Computed values

| Compound | Space group | Theory | Result |
|---|---|---|---|
| BiPa3S8 | R-3m | r²SCAN+rVV10 | net magnetic moment μ 0.02 μB per atom |
| GaZn₂Ag | R3m, rhombohedral | r²SCAN | real permittivity ε′ at 633 nm -24; imaginary part of the dielectric function at 633 nm 27 |